crystal	system	method	remark	result
aminated (001) surface of monoclinic HfO<sub>2</sub> with bridging NH<sub>2</sub> and OH densities of 3.8 and 3.8 nm⁻², respectively	reaction O-H* + Hf(NMe2)4 → O-Hf(NMe2)3* + HNMe2 (Hf(NMe2)4 = tetrakis(dimethylamido)hafnium), 1.06 nm² cell, gas at 10 Pa	transition-state theory on HSE06-D3(BJ)//r²SCAN+rVV10	r2SCAN+rVV10 missed its lab check on sticking probabilities; a lower path may exist; crowded by its periodic images; the slab has a lower form	Arrhenius activation energy of the reaction from the adsorbed state at 250 °C 0.25 eV; log10 of the surface reaction rate constant relative to the adsorbed state, k in s⁻¹, T = 250 °C 11.5; log10(k<sub>rev</sub>/s⁻¹) at 250 °C 12.1; base-10 logarithm of the reactive sticking coefficient, 250 °C 0.0
methylated amorphous SiO2 (a model of SiOCH), with 2.8 Si-CH3 and 1.4 OH per nm², carrying the product of O-H* + Ru(acac)2(CO)2 → O-Ru(acac)(CO)2* + Hacac	reaction Ru(acac)(CO)2* + H2 → RuH(CO)2* + Hacac, 1.45 nm² cell, gas at 10 Pa	transition-state theory on optB88-vdW//r²SCAN+rVV10	not checked against measurements; one patch of a glass that a learned potential made; the slab may have a lower form	Arrhenius activation energy of the reaction from the adsorbed state at 250 °C 0.80 eV; log10 of the surface reaction rate constant relative to the adsorbed state, k in s⁻¹, T = 250 °C 5.0; log10(k<sub>rev</sub>/s⁻¹) at 250 °C 3.1; Arrhenius desorption energy E<sub>des</sub> of the gaseous product, T = 250 °C 1.45 eV; log10 of the rate coefficient for desorption of the gaseous product in s⁻¹ at 250 °C 4.1; base-10 logarithm of the reactive sticking coefficient, 250 °C -8.2
bare W(110)	reaction MoCl5 → MoCl4* + Cl* at a full inhibitor layer of octylphosphonic acid (bound by OctPO3H2 → PC8H18O3* + ½ H2; 5.4 per nm²), less one molecule per cell,, 1.48 nm² cell, gas at 10 Pa	transition-state theory on rev-vdW-DF2//r²SCAN+rVV10	not checked against measurements; an inhibitor lifts off the surface, over an unknown barrier; from a constrained structure, not a true saddle; includes a rearrangement of the surface; other bonds change too; the adsorbed precursor is ionized, so this holds only at about one per cell; the inhibitors move aside, over an unknown barrier; the reference layer relaxed to a lower form; the top may be a constrained point on the way into the layer; the top may be too high; with estimated vibrations	Arrhenius activation energy of the reaction from the adsorbed state at 400 °C 1.30 eV; log10 of the surface reaction rate constant relative to the adsorbed state, k in s⁻¹, T = 400 °C 2.0